Computed values

Task: estimate the PBEsol result for Y<sub>2</sub>MnCoO<sub>6</sub> [P-6m2, #187] ((11-20)-plane biaxial strain: +2%, cell clamped out of plane) (remark: not the ground state).
Answer: density of electronic states g(E) within roughly 0.2 eV on either side of the Fermi level 0.453 states/eV per atom, spin polarization around the Fermi energy -68.53 %, largest single-site spin moment (m<sub>max</sub>) 3.062 Bohr magnetons, strain-induced change in total energy 11.60 meV per atom and average in-plane stress (σ<sub>xx</sub> + σ<sub>yy</sub>)/2 (tensile > 0) 7.412 GPa

Q: What does SevenNet-l3i5+D3(BJ) (machine-learned potential) give for ordered In<sub>0.5</sub>Ga<sub>0.5</sub>AlO<sub>3</sub> [R3, #146]?
A: The formation energy is -2.39 eV per atom.

Task: estimate the PET-OMat-S+D3(BJ) (machine-learned potential) result for CaMgAsI [Pmm2, #25] (+1% biaxial strain parallel to (001)).
Answer: minimum optical phonon frequency ω<sub>min</sub> at the Γ point (imaginary modes negative) 33.16 cm^-1

Task: estimate the LDA result for Ba<sub>2</sub>Zr<sub>2</sub>Ni<sub>3</sub>O<sub>8</sub> [I4/mmm, #139] (remark: doubtful).
Answer: largest single-site spin moment (m<sub>max</sub>) 0.036 Bohr magnetons